| formula | case | theory | remark | ionisation energy (from the bulk band edge, face with the higher vacuum level) [eV] | ionisation energy (from the bulk band edge, face with the lower vacuum level) [eV] |
|---|---|---|---|---|---|
| a free-standing (011) film of 3 cation layers cut from monoclinic (P21/c) HfO2 | bare | HSE06 on r2SCAN+rVV10 geometries | this method missed its lab check; the k-mesh can miss a band edge | 7.93 | 7.23 |